DFT results

CuScSiO4 (I212121, #24) (pressure: 3 GPa) was studied in PBEsol (remark: doubtful: it relaxed to a cell whose proportions differ from the given one's by over 8%), where its mh* (harmonic average over directions) equals 2.969 m₀.